Simulation summary

crystal	method	remark	surface reaction energy ΔE, each adsorbate in its own cell [eV]
MoOBr2(a) → MoBr2(a) + O(a) on the Mo(111) facet	optB88-vdW//rev-vdW-DF2	this method puts whole depositions too far uphill	-0.03